## Hf2ZrSe6 (P-31m)
PBE+D3(BJ) results
a-axis lattice constant: 6.445 angstrom
lattice parameter c: 6.067 angstrom
ρ: 7.015 g/cc
mean distance to the closest neighbouring atom: 2.668 angstrom
minimum first-shell distance around Zr: 2.686 angstrom
first-shell Zr bond distance (max.): 2.686 angstrom

## BaLaAlO4 (I4mm), on the lattice of SrLaAlO4
DFT (r2SCAN) results
calculated smallest direct gap: 3.149 eV

## ReMoSe₃S, ultrathin sheet
DFT (PBEsol) results
a-axis lattice constant: 6.320 angstrom
cell parameter along the b axis: 11.15 angstrom
mean distance to the closest neighbouring atom: 2.455 angstrom
vertical distance between the top and bottom atoms: 3.599 angstrom
minimum first-shell distance around Se: 2.490 angstrom
first-shell Se bond distance (max.): 2.574 angstrom

## BiSbSe3, sheet
DFT (PBE) results
conduction-band effective mass: 0.12 m₀

## CdMg4O5 (I-4m2)
PET-OMat-S (machine-learned potential) results
lowest optical phonon frequency at Γ (imaginary shown as negative): 77.29 1/cm

## Mg3HgSTe3 (Pmm2), +0.5% uniaxial strain along [100]
PBE0+D3(BJ)-ATM results
calculated energy band gap: 2.63 eV

## WSiC₂ (P6₃mc), -3% biaxial strain parallel to (0001)
MACE-MPA-0 (machine-learned potential) results
atomic volume: 11.1 A^3/atom

## Al₄CuNi (P4/mmm)
DFT (PBEsol) results
remark: doubtful: it includes the strain energy of another functional's geometry
E_f: -0.22 eV atom⁻¹